DFT results

With transition-state theory on RPBE//r2SCAN+rVV10, we obtain for the reaction GeH4(g) + H* → GeH3* + H2(g) (exchange with a surface group; the molecule's H atom bonds to the surface group's H atom, and the rest of the molecule stays on the surface) at a surface Al atom on AlN(0001) with adsorbed H (H on three top atoms in four, 1.00 nm² cell) (remark: not checked against measurements) a log10 of the rate in s⁻¹ per unoccupied site for gas-phase reactant at 1 Torr crossing the barrier at 1100 °C of 0.7, a log10 of the rate in s⁻¹ per unoccupied site for gas-phase reactant at 1 Torr crossing the barrier at 1350 °C of 1.2 and a log10 of the rate in s⁻¹ per unoccupied site for gas-phase reactant at 1 Torr crossing the barrier at 1600 °C of 1.6.

Calculations on the etch step (*Si)SiF3 + HCl(g) → *SiH + SiClF3(g) (HCl breaking the last Si-Si back bond; once the site has reacted with 2 F2) on dimerized Si(100)-(2×1) with one terminal Si-F bond per dimer atom (1.18 nm² cell) with transition-state theory on HSE06-D3(BJ)//r2SCAN+rVV10 with a ωB97M-V cluster correction (remark: r2SCAN+rVV10 missed its lab check on barriers) yield a log10 of the forward rate per vacant site (s⁻¹) from the gas at a reactant partial pressure of 1 Torr and 25 °C of -28.2, a log10 of the forward rate per vacant site (s⁻¹) from the gas at a reactant partial pressure of 1 Torr and 250 °C of -14.9, a log10 of the forward rate per vacant site (s⁻¹) from the gas at a reactant partial pressure of 1 Torr and 600 °C of -7.8 and a base-10 logarithm of the first-order rate constant in s⁻¹ for reaction of the adsorbed reactant at 25 °C of -21.1.

With transition-state theory on r2SCAN+rVV10, we obtain for the etch step (*Ge)(*GeH)(*Si)Si(OH) + H2O(g) → (*GeH)(*Si)Si(OH)2 + *GeH (H2O breaking the Si-Ge back bond) on dimerized Si$_{0.5}$Ge$_{0.5}$(100) with OH at the Si end and H at the Ge end of each dimer, on alternating sides of the row (at the Si that starts bonded to O at 1.66, Si at 2.36, Ge at 2.39 and Ge at 2.47 Å, whose 2.39 Å bond breaks, 1.22 nm² cell) (remark: this method missed its lab check on barriers; one random arrangement of the alloy) a log10 of the forward rate per vacant site (s⁻¹) from the gas at a reactant partial pressure of 1 Torr and 25 °C of -13.4, a log10 of the forward rate per vacant site (s⁻¹) from the gas at a reactant partial pressure of 1 Torr and 250 °C of -7.1, a log10 of the forward rate per vacant site (s⁻¹) from the gas at a reactant partial pressure of 1 Torr and 600 °C of -3.7, a base-10 logarithm of the first-order rate constant in s⁻¹ for reaction of the adsorbed reactant at 25 °C of -13.2, a base-10 logarithm of the first-order rate constant in s⁻¹ for reaction of the adsorbed reactant at 250 °C of -2.5 and a base-10 logarithm of the first-order rate constant in s⁻¹ for reaction of the adsorbed reactant at 600 °C of 3.3.

Calculations on the ligand transfer F* + SiHCl(CH3)2 → Cl* + SiHF(CH3)2, which hands Cl to a top La atom (originally bonded to 9 F) on LaF$_{3}$(0001) (1.33 nm² cell) with transition-state theory on r2SCAN+rVV10 (remark: this method missed its lab check on barriers) yield a base-10 logarithm of the forward rate per unoccupied site in s⁻¹, from the gas at 1 Torr, 150 °C of -0.4, a base-10 logarithm of the forward rate per unoccupied site in s⁻¹, from the gas at 1 Torr, 250 °C of -0.3, a base-10 logarithm of the forward rate per unoccupied site in s⁻¹, from the gas at 1 Torr, 350 °C of -0.3, a log10 of the first-order rate constant in s⁻¹ for reaction of the adsorbed reactant at 150 °C of 5.1, a log10 of the first-order rate constant in s⁻¹ for reaction of the adsorbed reactant at 250 °C of 6.4 and a log10 of the first-order rate constant in s⁻¹ for reaction of the adsorbed reactant at 350 °C of 7.3.

Calculations on the reaction NH3(g) + C2H5* → NH2* + C2H6(g) (exchange with a surface group; the molecule's H atom bonds to the surface group's C atom, and the rest of the molecule stays on the surface) at a surface Ga atom on H-passivated GaN(0001), except at the reaction site (H on three top atoms in four, a neighbouring Ga bears H, 1.05 nm² cell) with transition-state theory on rev-vdW-DF2//r2SCAN+rVV10 (remark: not checked against measurements) yield a log10 of the rate in s⁻¹ per unoccupied site for gas-phase reactant at 1 Torr crossing the barrier at 700 °C of 1.7, a log10 of the rate in s⁻¹ per unoccupied site for gas-phase reactant at 1 Torr crossing the barrier at 900 °C of 1.9, a log10 of the rate in s⁻¹ per unoccupied site for gas-phase reactant at 1 Torr crossing the barrier at 1100 °C of 2.0, a log₁₀ of the first-order rate constant for reaction from the adsorbed state, in s⁻¹, at 700 °C of 3.9, a log₁₀ of the first-order rate constant for reaction from the adsorbed state, in s⁻¹, at 900 °C of 5.4 and a log₁₀ of the first-order rate constant for reaction from the adsorbed state, in s⁻¹, at 1100 °C of 6.4.

With transition-state theory on r2SCAN+rVV10, we obtain for the etch step (*NH)2(*O)Si(OH) + HF(g) → (*NH)(*O)SiF(OH) + *NH2 (HF breaking the Si-N back bond) on amorphous Si$_{2}$N$_{2}$O with surface concentrations [NH$_{2}$] = 1.7 nm⁻², [OH] = 3.4 nm⁻² and [NH] = 3.4 nm⁻² (at the Si that starts bonded to O at 1.62, O at 1.66, N at 1.70 and N at 1.73 Å, whose 1.73 Å bond breaks, 1.18 nm² cell) (remark: this method missed its lab check on barriers; a higher saddle may lie on the way; its edge-sharing tetrahedra may be unusually reactive; one patch of a glass that a learned potential made; one site of one small amorphous model; the surface is metastable, as it has a lower form) a log10 of the forward rate per vacant site (s⁻¹) from the gas at a reactant partial pressure of 1 Torr and 250 °C of 0.0, a log10 of the forward rate per vacant site (s⁻¹) from the gas at a reactant partial pressure of 1 Torr and 600 °C of 0.9, a base-10 logarithm of the first-order rate constant in s⁻¹ for reaction of the adsorbed reactant at 25 °C of -5.7, a base-10 logarithm of the first-order rate constant in s⁻¹ for reaction of the adsorbed reactant at 250 °C of 2.0 and a base-10 logarithm of the first-order rate constant in s⁻¹ for reaction of the adsorbed reactant at 600 °C of 6.1.

With transition-state theory on r2SCAN+rVV10, we obtain for the reaction SiH4(g) → SiH3* + H* (dissociative adsorption; SiH3 goes to the As atom and H to the Al atom) at two bonded surface atoms (bare Al and bare As) on clean (110)-oriented AlAs surface (1.36 nm² cell) (remark: this method missed its lab check on barriers) a log10 of the gas-surface reaction rate per available site (s⁻¹) at a reactant partial pressure of 1 Torr and 400 °C of -0.5, a log10 of the gas-surface reaction rate per available site (s⁻¹) at a reactant partial pressure of 1 Torr and 550 °C of 0.0, a log10 of the gas-surface reaction rate per available site (s⁻¹) at a reactant partial pressure of 1 Torr and 700 °C of 0.4, a log10 of the first-order rate constant in s⁻¹ for barrier crossing from the adsorbed state at 400 °C of 5.8, a log10 of the first-order rate constant in s⁻¹ for barrier crossing from the adsorbed state at 550 °C of 6.8 and a log10 of the first-order rate constant in s⁻¹ for barrier crossing from the adsorbed state at 700 °C of 7.5.

With transition-state theory on r2SCAN+rVV10, we obtain for the etch step (*NH)3SiF + HF(g) → (*NH)2SiF2 + *NH2 (HF breaking the Si-N back bond; NH in place of three of the site's O neighbours) on OH-covered SiO$_{2}$ (101) surface (α-cristobalite model) with 4.9 (Si-O)3Si-OH groups per nm² (1.63 nm² cell) (remark: this method missed its lab check on barriers) a base-10 logarithm of the forward rate per unoccupied site in s⁻¹, from the gas at 1 Torr, 250 °C of -1.7, a base-10 logarithm of the forward rate per unoccupied site in s⁻¹, from the gas at 1 Torr, 600 °C of -0.1, a log10 of the first-order rate constant in s⁻¹ for reaction of the adsorbed reactant at 25 °C of -5.4, a log10 of the first-order rate constant in s⁻¹ for reaction of the adsorbed reactant at 250 °C of 2.0 and a log10 of the first-order rate constant in s⁻¹ for reaction of the adsorbed reactant at 600 °C of 5.9.

With transition-state theory on rev-vdW-DF2//r2SCAN+rVV10, we obtain for the etch step (*Ge)3GeH + HBr(g) → (*Ge)2GeHBr + *GeH (HBr breaking the Ge-Ge back bond) on slab of Ge(111) whose top-layer atoms are each capped with one H (1.25 nm² cell) (remark: r2SCAN+rVV10 missed its lab check on barriers) a log10 of the forward rate per vacant site (s⁻¹) from the gas at a reactant partial pressure of 1 Torr and 25 °C of -18.5, a log10 of the forward rate per vacant site (s⁻¹) from the gas at a reactant partial pressure of 1 Torr and 250 °C of -9.2, a log10 of the forward rate per vacant site (s⁻¹) from the gas at a reactant partial pressure of 1 Torr and 600 °C of -4.1, a base-10 logarithm of the first-order rate constant in s⁻¹ for reaction of the adsorbed reactant at 25 °C of -11.4 and a base-10 logarithm of the first-order rate constant in s⁻¹ for reaction of the adsorbed reactant at 250 °C of -1.2.

Calculations on the reaction OH* + EtSH → SEt* + H2O (surface group's replacement) on hydroxylated anatase TiO2(001), with 4.7 terminal OH per nm² (1.28 nm² cell) with transition-state theory on ωB97M-V//r2SCAN+rVV10 (remark: not checked against measurements; the barrier may be largely the molecule's release from another site; the products lie above the transition state) yield a log10 of the rate in s⁻¹ per unoccupied site for gas-phase reactant at 1 Torr crossing the barrier at 100 °C of -3.5, a log10 of the rate in s⁻¹ per unoccupied site for gas-phase reactant at 1 Torr crossing the barrier at 200 °C of -2.6, a log10 of the rate in s⁻¹ per unoccupied site for gas-phase reactant at 1 Torr crossing the barrier at 300 °C of -1.9, a log10 of the rate in s⁻¹ per unoccupied site for gas-phase reactant at 1 Torr crossing the barrier at 400 °C of -1.5, a log₁₀ of the first-order rate constant for reaction from the adsorbed state, in s⁻¹, at 100 °C of 0.9 and a log₁₀ of the first-order rate constant for reaction from the adsorbed state, in s⁻¹, at 200 °C of 3.4.

With transition-state theory on r2SCAN+rVV10, we obtain for the etch step *Hf + *OH + HF(g) → *Hf-F + H2O(g) (HF turning OH into H2O; once the site has reacted with 1 HF) on uncovered monoclinic HfO$_{2}$ (001) (1.06 nm² cell) (remark: not checked against measurements; a lower path may exist; the products lie above the transition state; the surface is metastable, as it has a lower form) a base-10 logarithm of the forward rate per unoccupied site in s⁻¹, from the gas at 1 Torr, 250 °C of 4.8, a base-10 logarithm of the forward rate per unoccupied site in s⁻¹, from the gas at 1 Torr, 600 °C of 3.9, a log10 of the first-order rate constant in s⁻¹ for reaction of the adsorbed reactant at 25 °C of 2.8, a log10 of the first-order rate constant in s⁻¹ for reaction of the adsorbed reactant at 250 °C of 7.1 and a log10 of the first-order rate constant in s⁻¹ for reaction of the adsorbed reactant at 600 °C of 9.4.

With transition-state theory on HSE06-D3(BJ)//r2SCAN+rVV10, we obtain for the ligand transfer O* + SO2Cl2 → O-SO2Cl* + Cl*, which hands Cl to a top Zn atom (originally bonded to 3 O) on bare wurtzite ZnO(10-10) (1.34 nm² cell) (remark: not checked against measurements) a base-10 logarithm of the forward rate per unoccupied site in s⁻¹, from the gas at 1 Torr, 150 °C of 3.5, a base-10 logarithm of the forward rate per unoccupied site in s⁻¹, from the gas at 1 Torr, 250 °C of 2.9, a base-10 logarithm of the forward rate per unoccupied site in s⁻¹, from the gas at 1 Torr, 350 °C of 2.6, a log10 of the first-order rate constant in s⁻¹ for reaction of the adsorbed reactant at 150 °C of 6.4, a log10 of the first-order rate constant in s⁻¹ for reaction of the adsorbed reactant at 250 °C of 7.5 and a log10 of the first-order rate constant in s⁻¹ for reaction of the adsorbed reactant at 350 °C of 8.2.